LDA run on TaPd₆Al [P4/mmm, tetragonal] finished: density of states within about 0.4 eV of the Fermi level = 0.219 states/eV per atom
HSE06 run on HfTiGe [P6̄2m, hexagonal], (101̄0) slab, 12.1 Å film finished: density of states within about 0.2 eV of the Fermi level = 0.569 states/eV per atom
r2SCAN run on ZrPtZn [P6̄2m, hexagonal] finished: density of states within about 0.4 eV of the Fermi level = 0.597 states/eV per atom
PET-OMat-S (machine-learned potential) run on pseudo-scheelite CsO₄I, (001) slab, 14.4 Å film finished: surface energy = 0.08 J/m²
AM05 run on Cs₂SnBrI₃ [Immm, orthorhombic], (100) slab, 8.6 Å film finished: ionization energy = 4.34 eV
HSE06 run on BaIr₂BP [I4mm, tetragonal], substitutional Ga on the B site (Ga_B), 1 in 5 finished: substitution energy = -0.29 eV
HSE03 run on Sr₂CaPt₄Ga₃ [C222, orthorhombic], substitutional Co on the Pt site (Co_Pt) (site 3 of 3), 1 in 12 finished: density of states within about 0.4 eV of the Fermi level = 0.404 states/eV per atom
r2SCAN+rVV10 run on SnZrO₃ [R3̄, rhombohedral], neutral O vacancy defect (Vac_O), 40-atom cell, from the pure elements finished: formation energy = 5.89 eV
optB88-vdW run on D03 Ta₃W [Fm3̄m, cubic], (110) slab, 4.6 Å film finished: density of states within about 0.2 eV of the Fermi level = 1.381 states/eV per atom
r2SCAN run on Hf4InAlN2 [Amm2] finished: density of states within about 0.4 eV of the Fermi level = 0.324 states/eV per atom
r2SCAN run on BaPtIn₃ [P4/nmm, tetragonal], neutral In vacancy defect (Vac_In) (next to 4 Pt), 30-atom cell, from the pure elements finished: formation energy = 2.16 eV
PBEsol run on SnGe₂Si₃N₈ [Cc, monoclinic] finished: formation energy = -0.59 eV per atom
vdW-DF2 run on KGaH [C2/m, monoclinic], substitutional Ba on the K site (Ba_K), 1 in 24 finished: computed gap between filled and empty levels = 0.000 eV
PBEsol run on Fe₄Ni₅ [Immm, orthorhombic] finished: formation energy = 0.03 eV per atom
r2SCAN run on Cd₇Se₅Te₂ [R3m, rhombohedral], substitutional Hg on the Cd site (Hg_Cd) (site 7 of 7), 1 in 21 finished: substitution energy = 0.97 eV
HSE06 run on KNa₂Au₃AsP [R3m, rhombohedral] finished: hole mass (harmonic mean over directions) = 0.264 m_e, energy of mixing from KNa2Au3As2 and KNa2Au3P2 in the R-3m structure = 0.538 meV/atom